{"compound": "wurtzite GaN", "space_group": "P63mc", "system": "Si on N's site, charge 0, spin 1/2, about C1 symmetry, nucleus: Ga with 4 N at 1.93 to 1.95 Å, 4.99 Å from the atom with the most spin", "method": "DD-PBE0 on HSE06 geometries", "CQ(⁶⁹Ga) [MHz]": -6.94, "spin-up minus spin-down electron count in the atom's Voronoi cell [electrons]": 0.007}
{"compound": "InGaZnO4", "space_group": "P2/m", "system": "Li on Zn's site, Ga and Zn ordered in rows, charge +1, spin 1, about C1 symmetry, nucleus: Ga with 5 O at 1.87 to 2.13 Å, 1.91 Å from the atom with the most spin", "method": "DD-PBE0 on HSE06 geometries", "CQ(⁶⁹Ga) [MHz]": -15.0, "spin-up minus spin-down electron count in the atom's Voronoi cell [electrons]": -0.011}
{"compound": "monoclinic gallium(III) oxide", "system": "vacancy-N pair (V_Ga–N_O), charge -1, spin 1/2, on the Ga site with 4 O at a mean 1.84 Å and the O site with 3 Ga at a mean 1.87 Å, about C1 symmetry, nucleus: Ga with 5 O at 1.92 to 2.01 Å and 1 N at 2.12 Å, part of the defect, 2.12 Å from the atom with the most spin", "method": "r2SCAN on HSE06 geometries", "remark": "this charge is never the stable one", "CQ(⁶⁹Ga) [MHz]": -20.7, "spin-up minus spin-down electron count in the atom's Voronoi cell [electrons]": -0.004}